DFT results

A Ga atom (neighbours O at 1.84, 1.87 and 1.88 Å; H at 1.56 Å; nearest metal Zn at 2.94 Å; 1.56 Å from the defect) at interstitial H (charge -1; as H on metal; nearest metals Ga at 1.6 Å, Ga at 2.4 Å, In at 2.4 Å, Zn at 2.5 Å and Zn at 3.2 Å) in a-InGaZnO (In:Ga:Zn = 1:1:2) was studied in LAK on r²SCAN geometries (remark: such values missed their lab check; a learned potential made the glass; usually not the lowest form at this charge), where its quadrupole coupling C_Q of ⁷¹Ga equals -19.6 MHz and its field-gradient asymmetry η equals 0.53.
Within ωB97X-D3(BJ), gaseous AuCl(CO)⁻ (doublet, anion of: carbonylchlorogold) is found to have a Au-Cl distance of 2.351 Å, a Au-C distance of 2.007 Å and a C-Au-Cl angle of 175 degrees.
Within r²SCAN+rVV10, the reaction Cl* + H* → HCl(g) (recombinative desorption) at neighbouring atoms of two dimers in one row (Si-Cl and Si-H) on H-passivated Si$_{0.5}$Ge$_{0.5}$(001)-2×1, except at the reaction site, pseudomorphic to Si with −2.0% in-plane strain (2.36 nm² slab cell) (remark: one random arrangement of the alloy) is found to have a zero-point correction to the reaction energy (to the separated products) of -0.08 eV.
a single gas-phase pair of neutral Ne and Cs atoms (collision treated classically, repulsive wall only, lowest state found, as a function of relative translational energy) was studied in scalar-relativistic CCSD(T) (remark: not checked against measurements; the basis may hold a barely bound electron too tightly), where its momentum-transfer cross section (at 3000 eV) equals 0.498 Å².
Within r2SCAN meta-GGA, an O atom (bonded to 3 In and 1 Ga; 3.35 Å from the defect) at an O vacancy (charge +2; the missing O was bonded to 3 In; nearest metals In at 2.3 Å, In at 2.6 Å, In at 2.7 Å, Ga at 2.8 Å and Ga at 3.1 Å) in amorphous InGaZnO4 (cooled at 3 K/ps) (remark: not checked against measurements; a learned potential made the glass; without the cell's charged background, about 0.2 eV higher per unit of positive charge; with the core hole its sign may differ) is found to have an initial-state O 1s binding-energy shift (relative to its element's mean in the defect-free film) of 0.34 eV and an initial-state O 1s binding-energy shift (relative to the same atom without the defect) of 0.12 eV.
An O atom (bonded to 1 Si at 1.64 Å and 2 Hf at 2.08 to 2.35 Å; at the interface) in a stack of monoclinic-phase (001) HfO$_2$ on top of a-SiO$_2$ was studied in PBEsol ΔSCF on HSE06 geometries (remark: atoms' shifts narrowly missed their lab check; one small model of the interface), where its core-level O 1s binding-energy shift (relative to the mean line inside the monoclinic HfO2) equals 1.10 eV, its initial-state part of the O 1s shift (relative to the mean line inside the monoclinic HfO2) equals 0.48 eV and its final-state (screening) part of the O 1s shift (relative to the mean line inside the monoclinic HfO2) equals 0.62 eV.
Within r2SCAN meta-GGA, an O vacancy with added H near the interface of amorphous HfO2 on amorphous InGaZnO4 (1.1 Å into the amorphous HfO2 from interface 1) (remark: one site in one model; a nearby site is lower; a lower state of another sort isn't counted; a lower structure may be missing; the passivant doesn't stay bonded at the defect; its depth differs with its charge; not checked against measurements) is found to have a binding energy (positive if bound) relative to a free H atom (charge +2 before and after) of 2.46 eV.
The reaction AlMe3 → AlMe2* + Me* (AlMe3 = trimethylaluminium) at a full inhibitor layer of aniline (bound by aniline + OH* → C6H6N* + H2O; 4.5 per nm²), less one molecule per cell, on amorphous Al2O3 with 7.2 OH per nm² (1.11 nm² cell, gas at 10 Pa) was studied in transition-state theory on HSE06-D3(BJ)//r²SCAN+rVV10 (remark: not checked against measurements; one patch of a glass that a learned potential made; the product can fall back, so it assumes a further step that takes 1 s; the slab has a lower form; with estimated vibrations), where its log10 of the net rate per site in s⁻¹, ignoring competing reactions (150 °C) equals -1.9, its log10 of the net rate per site in s⁻¹, ignoring competing reactions (250 °C) equals -4.5 and its log10 of the net rate per site in s⁻¹, ignoring competing reactions (350 °C) equals -6.3.
a near-interface Ga dangling bond with three N back-bonds at SiO$_2$ on both polar faces of GaN (0.7 Å into the GaN from interface 1, the Ga face, (0001), of GaN against SiO2, total charge 0, reaction: among the atoms of Ga• + HF, a step that breaks Ga-O, Ga-F, Ga-O and O-H and forms Ga-F and H-H) was studied in HISS (remark: one path at one site in one model; a more direct path may be much lower; an end point may not be fully relaxed; may include a change elsewhere in the stack; more than one step, with one saddle converged; not checked against measurements), where its energy of the transition state relative to the neutral dangling bond alone and HF in the gas equals 0.18 eV.
Within rev-vdW-DF2, H adatoms on the Si-terminated (011) surface of PtSi (axes b < a < c) (simulation cell of 1.58 nm² in the surface plane) (remark: the surface itself rearranges) is found to have a work function (15.2 per nm²) of 4.68 eV, a mean Bader charge per adsorbate (15.2 per nm²) of -0.28 e, a work function (17.7 per nm²) of 4.54 eV, a mean Bader charge per adsorbate (17.7 per nm²) of -0.27 e, a work function (20.3 per nm²) of 4.59 eV and a mean Bader charge per adsorbate (20.3 per nm²) of -0.28 e.
Ta$_{36}$Al$_{24}$N$_{40}$ as a non-crystalline solid (structure obtained by quenching the liquid) was studied in r²SCAN on PBEsol geometries (remark: a learned potential made the glass), where its rough share of the projected density of states at the Fermi level (on Ta) equals 84 %, its rough share of the projected density of states at the Fermi level (on Al) equals 4 % and its rough share of the projected density of states at the Fermi level (on N) equals 11 %.
Within ωB97X-D3(BJ), gaseous CrCp⁻ (septet, anion of: (cyclopentadienyl)chromium) is found to have a Hirshfeld charge on the Cr atom of -0.37 e, a Hirshfeld charge on the cyclopentadienyl ligand of -0.63 e, a Hirshfeld spin population on the Cr atom of 5.66 and a Hirshfeld spin population on the cyclopentadienyl ligand of 0.34.
Within transition-state theory on RPBE//r²SCAN+rVV10, the reaction SH* → S* + H* (decomposition of an adsorbed fragment; the group's H moves to a surface Si atom that is two bonds from its site, and its S atom bonds to a surface Si atom that is two bonds from its site) at the two atoms of one dimer (Si-SH and Si-H) on otherwise clean Si(001)-2×1 (2.36 nm² cell) (remark: r2SCAN+rVV10 missed its lab check on barriers; a spin crossing wasn't calculated) is found to have a log10 of the rate constant of crossing the barrier in s⁻¹ (from the start of the path, 400 °C) of 7.7, a log10 of the rate constant of crossing the barrier in s⁻¹ (from the start of the path, 600 °C) of 8.7, a log10 of the rate constant of crossing the barrier in s⁻¹ (from the start of the path, 800 °C) of 9.4 and a log10 of the rate constant of crossing the barrier in s⁻¹ (from the start of the path, 1000 °C) of 9.9.
Within HSE06 hybrid DFT, an O vacancy holding one H (charge 0; as H on metal; the missing O was bonded to 3 Ga; nearest metals Ga at 1.5 Å, Ga at 2.0 Å, Ga at 2.7 Å, Zn at 2.8 Å and Zn at 3.4 Å) in amorphous Ga-Zn oxide (Ga:Zn = 2:1) (remark: not checked against measurements; a learned potential made the glass) is found to have an energy relative to the mean of the two neighbouring charge states (positive if this form is never stable) of 0.50 eV.
Within r²SCAN+rVV10, a TiN(110)/Pca2_1-Hf$_{0.5}$Zr$_{0.5}$O$_2$(001)/TiN(110) heterostructure under short-circuit boundary conditions (8 cation planes thick, ordered alloy, rock-salt TiN strained to fit the film, abrupt single-domain model, polarization counted from cubic fluorite, at the interface that the polarization points away from) (remark: not checked against measurements; the film reconstructed here) is found to have an areal density of contacts from the film's Hf to the electrode's N of 3.8 per nm², a shortest length of contacts from the film's Hf to the electrode's N of 2.46 Å, a mean length of contacts from the film's Hf to the electrode's N of 2.70 Å, an areal density of contacts from the film's Zr to the electrode's Ti of 11.4 per nm², a shortest length of contacts from the film's Zr to the electrode's Ti of 2.84 Å and a mean length of contacts from the film's Zr to the electrode's Ti of 3.34 Å.
the CH3C(N)(O)N/Cu(111) adsorption system was studied in r²SCAN+rVV10//rev-vdW-DF2 (remark: the same calculation in rev-vdW-DF2 missed its lab check), where its formation energy (against CH4(g), NH3(g), H2O(g) and H2(g)) equals 6.15 eV.